DFT results

According to r2SCAN meta-GGA, La3MgCo8 in P3m1, trigonal has a principal EFG component V_zz at the Mg site of 0.36 ×10²¹ V/m², an EFG asymmetry (Mg) of 0.00, a Mg quadrupolar coupling magnitude of 1.72 MHz and a highest-frequency Mg NQR line of 0.517 MHz.